* a single Pd adatom at an A step (with a square microfacet) of Rh(111): RPBE (remark: the same calculation in r2SCAN+rVV10 missed its lab check on barriers) hopping barrier on the upper terrace 0.113 eV, hopping barrier along the step's foot 0.436 eV, barrier for descending the step by a hop, from its upper edge 0.460 eV, Ehrlich-Schwoebel barrier by a hop (descent saddle less terrace saddle) 0.374 eV, barrier for descending the step by exchange, from its upper edge 0.745 eV, Ehrlich-Schwoebel barrier by exchange (descent saddle less terrace saddle) 0.659 eV
* single Al adatom at an Ti-substituted A-type step of Al(111), with every second edge atom replaced by Ti: r²SCAN+rVV10 (remark: this method missed its lab check on barriers; probably depends on the cell's size; the slab's magnetism may be an artefact; the added element's arrangement is assumed) hopping barrier on the upper terrace 0.133 eV, barrier for descending the step by a hop, from its upper edge 0.435 eV, barrier for descending the step by exchange, from its upper edge 0.056 eV, Ehrlich-Schwoebel barrier by exchange (descent saddle less terrace saddle) -0.158 eV
* single Pt adatom at a step along the close-packed direction of Pt(100): RPBE (remark: the same calculation in r2SCAN+rVV10 missed its lab check on barriers) hopping barrier on the upper terrace 0.932 eV, hopping barrier along the step's foot 0.632 eV, barrier for descending the step by a hop, from its upper edge 0.997 eV, Ehrlich-Schwoebel barrier by a hop (descent saddle less terrace saddle) -0.010 eV, barrier for descending the step by exchange, from its upper edge 0.920 eV, Ehrlich-Schwoebel barrier by exchange (descent saddle less terrace saddle) -0.087 eV
* a single Ni adatom at a B step (with a triangular microfacet) of Ag(111): r²SCAN+rVV10 (remark: this method missed its lab check on barriers) hopping barrier on the upper terrace 0.066 eV, hopping barrier along the step's foot 0.313 eV, barrier for descending the step by a hop, from its upper edge 0.421 eV, Ehrlich-Schwoebel barrier by a hop (descent saddle less terrace saddle) 0.358 eV, barrier for descending the step by exchange, from its upper edge 0.082 eV, Ehrlich-Schwoebel barrier by exchange (descent saddle less terrace saddle) 0.020 eV
* a single Pt adatom at an A step (with a square microfacet) of Os(0001): r²SCAN+rVV10 (remark: this method missed its lab check on barriers) hopping barrier on the upper terrace 0.418 eV, hopping barrier along the step's foot 0.982 eV, barrier for descending the step by a hop, from its upper edge 0.431 eV, Ehrlich-Schwoebel barrier by a hop (descent saddle less terrace saddle) -0.314 eV
* a single Ta adatom at a B step (with a triangular microfacet) of Ir(111): r²SCAN+rVV10 (remark: this method missed its lab check on barriers; the program warned about an electronic state) hopping barrier on the upper terrace 0.567 eV, hopping barrier along the step's foot 0.917 eV, barrier for descending the step by a hop, from its upper edge 1.041 eV, barrier for descending the step by exchange, from its upper edge 0.408 eV